When the S$_{F}$ defect in rutile MgF$_2$ (space group No. 136) is calculated with DD-RSH-CAM, the distance between S and its nearest neighbor F in the +1 charge state is 1.69 Å, the sulfur displacement from the lattice site in the +1 charge state is 0.29 Å, the distance between S and its nearest neighbor Mg in the 0 charge state is 2.29 Å, the sulfur displacement from the lattice site in the 0 charge state is 0.11 Å, the distance between S and its nearest neighbor Mg in the -1 charge state is 2.27 Å and the sulfur displacement from the lattice site in the -1 charge state is 0.59 Å.